Calculated properties

hexagonal WS2(0001)/tetragonal Ba2HfS4(110) heterointerface by r2SCAN+rVV10 with HSE06 band edges -> valence band discontinuity ΔEv (positive if higher in the film) 0.69 eV, conduction band discontinuity ΔEc (positive if higher in the film) 0.57 eV
Mg0.8Ti0.2O1.03N0.11/InP interface by r2SCAN with hybrid band edges (remark: a learned potential made the glass; this method failed its lab check) -> electron injection barrier 2.229 eV, hole injection barrier 1.75 eV
ScRh3 in contact with 4H-SiC(0001) by r2SCAN with HSE06 band edges (remark: this method failed its lab check) -> ΦBn 1.38 eV, ΦBp 1.75 eV
fergusonite GdNbO4(110)/tetragonal SnO2(100) heterointerface by r2SCAN+rVV10 with HSE06 band edges (remark: 4f levels left out) -> valence band discontinuity ΔEv (positive if higher in the film) 1.10 eV, conduction band discontinuity ΔEc (positive if higher in the film) 3.43 eV
substitutional Te on the Si site at the Ti5Si3(0001)/Si(111) interface, 1.95×10¹⁴ cm⁻² by hybrid DFT (HSE06) (remark: another sort of site lies lower; the contact is strongly strained; a lone dopant may differ; an idealized interface; the same calculation in r2SCAN failed its lab check) -> site energy w.r.t. the main interface site (substitutional, bulk-like Si) 2.39 eV, ΔE (substituting for Si in Si atomic layer 3, relative to the main interface site) 1.06 eV, relative energy E_rel on a lattice site in the 1st atomic plane of Si (main interface site taken as zero) 0.00 eV, energy change on moving the impurity from the main interface site to the Si site in the bulk of Ti5Si3 0.82 eV
cubic Si(110)/zinc-blende BeTe(110) heterointerface by r2SCAN+rVV10 with HSE06 band edges (remark: this method missed its lab check) -> conduction band discontinuity ΔEc (positive if higher in the film) -1.02 eV
PbZrO3/PbZr0.5Ti0.5O3 on PbZr0.5Ti0.5O3(001) by a dielectric-dependent hybrid + spin-orbit coupling (remark: this method failed a lab check: barrier for electrons) -> conduction band discontinuity ΔEc (positive if higher in the second layer) -0.184 eV
substitutional B on the Si site at the PdSi(001)/Si(111) interface, 1.3×10¹⁴ cm⁻² by DFT (r2SCAN) (remark: the Fermi level reaches a band edge; an idealized interface; this method failed its lab check) -> change in the conduction-band Schottky barrier with dopant segregation (doped − undoped) 0.22 eV
rhombohedral NaBiO3(0001) covered by hexagonal Ti(10-10) by r2SCAN+rVV10 -> shortest film–substrate distance 1.85 angstrom, potential step due to the interface dipole 0.34 eV
rhombohedral La4Ti3O12(0001) covered by cubic ZrRh3(111) by r2SCAN+rVV10 -> shortest film–substrate distance 2.17 angstrom, potential step due to the interface dipole 2.28 eV
tetragonal ZnSnAs2(101) covered by zircon-type ZrSiO4(100) by r2SCAN+rVV10 -> interfacial work of separation 0.54 J/m^2, shortest film–substrate distance 2.07 angstrom, potential step due to the interface dipole -0.16 eV
cubic FeNi3(110) covered by hexagonal TiB2(10-11) by r2SCAN+rVV10 -> interfacial work of separation 4.05 J/m^2, shortest film–substrate distance 1.87 angstrom, work function difference (film minus the substrate) 0.15 eV
junction between GaAs and HgxMg1−xS (x = 0.125), (110) orientation, at the in-plane lattice constant of GaAs by HSE06 + spin-orbit coupling (remark: this method failed a lab check: barrier for electrons) -> conduction band discontinuity ΔEc (positive if higher in the second layer) 0.034 eV
junction between InAs and In0.5Al0.1875Ga0.3125As0.25P0.1875Sb0.5625, (110) orientation, at the in-plane lattice constant of Al0.25Ga0.75Sb by HSE06 + spin-orbit coupling -> conduction band discontinuity ΔEc (positive if higher in the second layer) 0.606 eV, valence band discontinuity ΔEv (positive if higher in the first layer) -0.293 eV, theoretical Eg(first layer) 0.224 eV, theoretical Eg(second layer) 0.538 eV
Pmn21 Cu2ZnSiS4(010) on I-42m Zr3GeO8(101) by r2SCAN+rVV10 -> interfacial work of separation 0.71 J/m^2, shortest film–substrate distance 2.01 angstrom, potential step due to the interface dipole 1.11 eV
Pm-3m TmTl(100) on Ibam Ba2ZnBi2(010) by r2SCAN+rVV10 with HSE06 band edges (remark: this method failed a lab check: a barrier's change between two metals on one substrate; 4f levels left out) -> ΦBn 0.29 eV, ΦBp -0.26 eV
tetragonal MnF2(101) covered by tetragonal TiAl3(101) by r2SCAN+rVV10 -> shortest film–substrate distance 2.12 angstrom, potential step due to the interface dipole 0.21 eV
PtCoO2 in contact with GaN(0001) by r2SCAN with HSE06 band edges (remark: this method failed its lab check) -> ΦBn -0.46 eV, ΦBp 3.62 eV
rock-salt LuN(100) covered by orthorhombic BaTiO3(010) by r2SCAN+rVV10 -> interfacial work of separation 1.03 J/m^2, shortest film–substrate distance 2.18 angstrom, potential step due to the interface dipole -0.18 eV
I-42d MgGeP2(001) on P-4m2 AlGaAs2(001) [zincblende (100)] by r2SCAN+rVV10 (remark: not checked against measurements) -> valence band discontinuity ΔEv (positive if higher in the film) -0.37 eV, conduction band discontinuity ΔEc (positive if higher in the film) -0.06 eV
Immm Ti3B4(001) on R3m BaTiO3(11-20) by r2SCAN+rVV10 -> shortest film–substrate distance 1.83 angstrom, potential step due to the interface dipole 0.11 eV
ZrRu2 in contact with GaP(110) by r2SCAN with HSE06 band edges (remark: this method failed its lab check) -> ΦBn 1.00 eV, ΦBp 1.23 eV
AgMg(110) on Mo2C(110) (ζ-Fe2N structure) by r2SCAN+rVV10 -> interfacial work of separation 2.54 J/m^2, W_adh (upper limit 2 × metal surface energy) 2.18 J/m^2, wetting angle θ 0 °, interfacial separation 1.99 angstrom
Ag(001) on top of Ta2O5(100) by r2SCAN+rVV10 with HSE06 band edges -> ΦBn 0.42 eV